Calculations on Si: the Si(001) surface with 1 C, 1 O and 2 H added, structure 91ff14 with PBEsol yield an energy change from the start of -0.08 eV.
With PBEsol, we obtain for GaN: GaN with 2 N and 2 H added, in charge state +2, structure 69f789 an energy change from the start of 1.87 eV.